First-principles data

crystal  space group  method  remark  result
BeTe (beryllium telluride)  F-43m, cubic  r2SCAN+SOC  -  average volume per atom 23 Å³ per atom
ZnCoSe₂  P-4m2, tetragonal  DFT-LDA  not the ground state  magnetization M 0.6 μB per atom